First-principles data

[r2SCAN, against HSE06's band edges] ordered Ge0.5Si0.5S2 in I-4, point defect As_S: defect donor level below the conduction band edge = 2.71 eV, acceptor level position above Ev = 2.28 eV, deepest defect level measured from the nearest band edge = 1.30 eV
[r2SCAN, against HSE06's band edges] Li5TaO5 in C2/m, N on O's site: defect donor level below the conduction band edge = 3.81 eV, acceptor level position above Ev = 1.83 eV, deepest defect level measured from the nearest band edge = 1.83 eV, defect-related photoluminescence (PL) peak energy = 2.18 eV, classical capture barrier height in the configuration coordinate diagram = 0.87 eV
[r2SCAN+rVV10, against HSE06's band edges] Ge2SiSe6 in C2/c, Bi on Ge's site: defect donor level below the conduction band edge = 1.59 eV, acceptor level position above Ev = 0.74 eV, deepest defect level measured from the nearest band edge = 0.74 eV
[r2SCAN+rVV10, against HSE06's band edges] rock-salt lead monoselenide, point defect Ni_i: defect donor level below the conduction band edge = 0.33 eV, deepest defect level measured from the nearest band edge = 0.33 eV
[a hydrogen-like model (on r2SCAN's band mass)] Cu2HgSnSe3S in Cm, point defect Na_i (remark: a hydrogen-like estimate): defect donor level below the conduction band edge = 0.01 eV, deepest defect level measured from the nearest band edge = 0.01 eV
[r2SCAN+rVV10, against HSE06's band edges] CuGaTeSe in I212121, Ti on Ga's site: defect donor level below the conduction band edge = 0.73 eV, acceptor level position above Ev = 1.22 eV, deepest defect level measured from the nearest band edge = 0.50 eV
[r2SCAN, against HSE06's band edges] aluminum orthotantalate in C2/m, point defect Mn_Al: defect donor level below the conduction band edge = 2.85 eV, acceptor level position above Ev = 4.01 eV, deepest defect level measured from the nearest band edge = 2.85 eV
[r2SCAN, against HSE06's band edges] Y2MoO6 in C2/c, point defect Li_i: defect donor level below the conduction band edge = 1.09 eV, deepest defect level measured from the nearest band edge = 1.09 eV
[r2SCAN, against HSE06's band edges] Ba2Ta2O7 in Cmcm, point defect Re_Ta: defect donor level below the conduction band edge = 1.90 eV, acceptor level position above Ev = 2.80 eV, deepest defect level measured from the nearest band edge = 2.18 eV
[r2SCAN, against HSE06's band edges] ZnIn2GeN4 in I-42m, point defect C_N: defect donor level below the conduction band edge = 0.94 eV, acceptor level position above Ev = 1.14 eV, deepest defect level measured from the nearest band edge = 0.59 eV
[a hydrogen-like model (on r2SCAN's band mass)] Ga3AlO6 in P-1, interstitial Li (remark: a hydrogen-like estimate): defect donor level below the conduction band edge = 0.04 eV, deepest defect level measured from the nearest band edge = 0.04 eV
[r2SCAN, against HSE06's band edges] silicon(IV) oxide in Ibam, point defect Sb_Si: defect donor level below the conduction band edge = 4.29 eV, acceptor level position above Ev = 4.01 eV, deepest defect level measured from the nearest band edge = 3.62 eV, defect-related photoluminescence (PL) peak energy = 2.77 eV, classical capture barrier height in the configuration coordinate diagram = 1.56 eV